First-principles data

formula & system & method & remark & log10 of the net rate per site in s⁻¹ at 150 °C, for this reaction in the absence of competing ones & log10 of the net rate per site in s⁻¹ at 250 °C, for this reaction in the absence of competing ones & log10 of the net rate per site in s⁻¹ at 350 °C, for this reaction in the absence of competing ones \\
\hline
methylated amorphous SiO2 (a model of SiOCH), with 2.8 Si-CH3 and 1.4 OH per nm² & reaction O-H* + Ru(acac)2(CO)2 → O-Ru(acac)(CO)2* + Hacac (Ru(acac)2(CO)2 = bis(acetylacetonato)dicarbonylruthenium) at a full inhibitor layer of (dimethylamino)trimethylsilane (bound by SiMe3(NMe2) + H* → SiC3H9* + C2H7N; 0.7 per nm²), 1.45 nm² cell, gas at 10 Pa & transition-state theory on optB88-vdW//r2SCAN+rVV10 & not checked against measurements; from a constrained structure, not a true saddle; one patch of a glass that a learned potential made; the slab may have a lower form; the top may be a constrained point on the way into the layer; with estimated vibrations & -15.3 & -12.8 & -11.3 \\